DFT results

compound, space group, case, observed, functional, remark, formation energy [eV atom⁻¹]
Ir4ZrGa3, Im-3m, -, -, LAK, -, -0.57
ZrN, P63/mmc, -, "ZrN (B1, Fm-3m): formation enthalpy = -365.5 kJ/mol", PBEsol, -, -1.93
TiTaRu2, P4/mmm, -, -, AM05, doubtful: it includes the strain energy of another functional's geometry, -0.54
SnCd2Zn3O6, P3m1, -, -, r2SCAN, doubtful: it includes the strain energy of another functional's geometry, -1.30
LuTaO4, I41md, -, -, PBE, -, -3.16
ZrSSe, C2/m, -, -, r2SCAN, doubtful: it includes the strain energy of another functional's geometry, -1.68
Hf2SnO6, P-3m1, -, -, r2SCAN, -, -3.00
InAlGe, P63/mmc, -, -, PBEsol, -, 0.16
Ru2Ni, P63/mmc, -, -, PBE, doubtful: it includes the strain energy of another functional's geometry, 0.10
Sn3Ge3P8, R-3m, -, -, PBE, doubtful, 0.23
GeSiAs2Cl2, Pmm2, -, -, PBEsol+D3(BJ), doubtful: it includes the strain energy of another functional's geometry, -0.02
Ga5PAs2Sb2, R3m, -, -, revTPSS, doubtful: it includes the strain energy of another functional's geometry, -0.19
YC2, I4/mmm, -, "YC2 (tetragonal, I4/mmm): formation enthalpy = -113 kJ/mol (298 K)", PBEsol, -, 1.46
CrTiZrN3, Imm2, -, -, PBE, -, -1.27
alpha-SnO, P4/nmm, started as Cmce (form 2), formation enthalpy = -285 kJ/mol (298 K), MACE-MPA-0 (machine-learned potential), doubtful: it includes the strain energy of another functional's geometry, -1.39
MoWS4, P-6m2, -, -, PBEsol, doubtful: it includes the strain energy of another functional's geometry, -1.02
CdZnSeTe, R3m, -, -, PBE+D3(BJ), -, -0.55
CuBeN, P21/c, -, -, PET-MAD-S 1.6 (machine-learned potential), -, -0.45
HgCoF4, Pbcn, -, -, PBE+U, -, -1.96
SbO2, I41/amd, -, "Sb2O4 (cervantite, Pna21): formation enthalpy = -907.5 kJ/mol (298.15 K)", MACE-MPA-0 (machine-learned potential), -, -1.34
Ge2Si5, R3m, -, -, PBE, -, 0.02
HfCo6Ge4Si2, P-6m2, -, -, PET-OMat-S (machine-learned potential), -, -0.40
Ti3Ni3SiGe2, P-62m, -, -, revPBE, -, -0.69
PbTaTe3, P63/mmc, -, -, PET-OMat-S (machine-learned potential), -, -0.10